{"formula": "monoclinic HfAg2BaSe2S2", "sg": "C2", "xc": "rev-vdW-DF2", "mixing enthalpy with respect to I222 BaAg2HfSe4 and I222 BaAg2HfS4 [meV/atom]": 3.438}